First-principles data

SnPt3S8 (space group P2/m), atomically thin sheet, layer number N = 1 by r2SCAN+D3(BJ) => heat of formation -0.5 eV/atom
Zr6IrBi2 (space group P-62m) by LDA (remark: doubtful: it includes the strain energy of another functional's geometry) => heat of formation -0.5 eV/atom
Al3In3P2As3Sb (space group Pmm2) by PBEsol+D3(BJ) (remark: doubtful: it includes the strain energy of another functional's geometry) => heat of formation -0.2 eV/atom
ordered Si2.5Ge0.5C2 (space group Imm2) by r2SCAN => heat of formation 0.0 eV/atom